## (110) Ag<sub>3</sub>CuAl<sub>3</sub> surface in No. 107, film thickness 8.4 Å
vdW-DF-cx results
remark: doubtful: it includes the strain energy of another functional's geometry
surface energy γ: 1.25 J m⁻²

## AgCu<sub>3</sub>Al<sub>12</sub> in No. 69, Li on the Cu site (Li<sub>Cu</sub>) (next to 4 Ag and 8 Al), 1 out of 6
TM results
density of electronic states g(E) within roughly 0.4 eV on either side of the Fermi level: 0.297 states/eV per atom

## Ni<sub>2</sub>VPO<sub>7</sub> in No. 8, Pd on the Ni site (Pd<sub>Ni</sub>), 1 out of 6
r²SCAN results
largest on-site spin moment: 1.685 μ_B

## CuNi<sub>3</sub>Sn<sub>2</sub>Sb in No. 8
PBEsol results
computed electronic band gap: 0.00 eV

## ScHfN<sub>2</sub> in No. 194
HSE06 results
density of electronic states g(E) within roughly 0.4 eV on either side of the Fermi level: 0.225 states/eV per atom

## (100) BaPt<sub>4</sub>Si<sub>4</sub> surface in No. 87, film thickness 8.4 Å
r²SCAN+SOC results
remark: doubtful: it includes the strain energy of another functional's geometry
surface energy γ: 1.27 J m⁻²

## face-centered cubic Al
rSCAN results
computed electronic band gap: 0.00 eV
measured: band gap 0 eV (a metal, no gap)

## Ca<sub>2</sub>HfO<sub>4</sub> in No. 55
r²SCAN results
V/N: 13.1 Å3/atom

## ordered Cd<sub>0.875</sub>Hg<sub>0.125</sub>S<sub>0.75</sub>Te<sub>0.25</sub> in No. 156
B1WC results
computed max. energy gap near E<sub>F</sub>: 0.284 eV
computed electronic gap between occupied and empty levels: 0.284 eV

## Co<sub>2</sub>Ag<sub>5</sub>Al in No. 99
EAM (force field) results
G<sub>VRH</sub>: 41.76 GPa
polycrystalline Young's modulus (Hill): 112.4 GPa
ω<sub>max</sub>(Γ) of the simulation cell: 273.3 cm^-1
ν<sub>VRH</sub>: 0.346
longitudinal sound speed in the polycrystalline material: 4.410 km s⁻¹
v<sub>t</sub> (polycrystal): 2.141 km s⁻¹

## MnZnFe<sub>4</sub>O<sub>8</sub> in No. 216, Cd on the Fe site (Cd<sub>Fe</sub>), 1 out of 8
r²SCAN results
total magnetic moment per cell: 44 μ_B
largest on-site spin moment: 4.188 μ_B

## Ir<sub>8</sub>Rh, (100)-oriented slab, thickness ≈ 8 Å, indexed as {110} in the underlying cubic cell
HSE06 results
work function: 4.72 eV

## AgRh3Ni3Pt2 in Cm
PBEsol results
V/N: 13.3 Å3/atom

## Sr<sub>2</sub>PdCuAs<sub>2</sub> in No. 187
PBEsol results
V/N: 22.4 Å3/atom

## (110) MnRhCoZn surface in No. 216, film thickness 6.1 Å
PBEsol results
surface energy γ: 2.20 J m⁻²

## SnAt2 in P63mc, sheet, 1 layer
r²SCAN results
remark: doubtful: it includes the strain energy of another functional's geometry
formation energy from the elements: -0.65 eV atom⁻¹